{"formula": "gas-phase reaction BH2N(C(CH3)(NCH3))(CH3) → CH3NC(CH3)NCH2 + BH3", "xc": "PBE0-D3(BJ)", "imaginary frequency of the transition state (magnitude) [cm^-1]": 365, "C-H bond length in the transition state (breaking bond) [angstrom]": 1.83, "B-N bond length in the transition state (breaking bond) [angstrom]": 2.901, "B-H bond length in the transition state (forming bond) [angstrom]": 1.262}
{"formula": "the gas-phase reaction Ge(OEt)4 → GeH(OEt)3 + MeCHO", "xc": "PBE0-D3(BJ)", "imaginary frequency of the transition state (absolute value) [cm^-1]": 609, "breaking C-H bond length in the transition state [angstrom]": 1.497, "breaking Ge-O bond length in the transition state [angstrom]": 2.144, "forming Ge-H bond length in the transition state [angstrom]": 1.670}
{"formula": "gas-phase reaction SiH3(OtBu) → SiH2 + tBuOH", "xc": "PBE0-D3(BJ)", "imaginary frequency of the transition state (absolute value) [cm^-1]": 1579, "breaking Si-H bond length in the transition state [angstrom]": 1.647, "breaking Si-O bond length in the transition state [angstrom]": 1.828, "forming O-H bond length in the transition state [angstrom]": 1.242}
{"formula": "gas-phase reaction Ta(iBu)Cl4 → TaHCl4 + Me2C=CH2", "xc": "PBE0-D3(BJ)", "imaginary frequency of the transition state (absolute value) [cm^-1]": 305, "breaking C-H bond length in the transition state [angstrom]": 1.758, "breaking Ta-C bond length in the transition state [angstrom]": 2.385, "forming Ta-H bond length in the transition state [angstrom]": 1.793}
{"formula": "gas-phase reaction Sc(nPr)3 → ScH(nPr)2 + propene", "xc": "PBE0-D3(BJ)", "imaginary frequency of the transition state (absolute value) [cm^-1]": 345, "breaking C-H bond length in the transition state [angstrom]": 1.981, "breaking Sc-C bond length in the transition state [angstrom]": 2.400, "forming Sc-H bond length in the transition state [angstrom]": 1.883}
{"formula": "gas-phase reaction La(NEtMe)3 + H2O → La(NEtMe)2(OH) + HNEtMe", "xc": "ωB97M-V", "imaginary frequency of the transition state (absolute value) [cm^-1]": 245, "breaking O-H bond length in the transition state [angstrom]": 1.075, "breaking La-N bond length in the transition state [angstrom]": 2.450, "forming N-H bond length in the transition state [angstrom]": 1.549, "forming La-O bond length in the transition state [angstrom]": 2.561}
{"formula": "gas-phase reaction GeMe4 + NH3 → GeMe3(NH2) + CH4", "xc": "PBE0-D3(BJ)", "imaginary frequency of the transition state (absolute value) [cm^-1]": 570, "breaking N-H bond length in the transition state [angstrom]": 1.098, "breaking Ge-C bond length in the transition state [angstrom]": 2.586, "forming C-H bond length in the transition state [angstrom]": 1.696, "forming Ge-N bond length in the transition state [angstrom]": 2.038}
{"formula": "gas-phase reaction CH2CHOH → CH2CO + H2", "xc": "PBE0-D3(BJ)", "imaginary frequency of the transition state (magnitude) [cm^-1]": 1965, "C-H bond length in the transition state (breaking bond) [angstrom]": 1.34, "O-H bond length in the transition state (breaking bond) [angstrom]": 1.397, "H–H distance at the transition state (forming bond) [angstrom]": 0.978}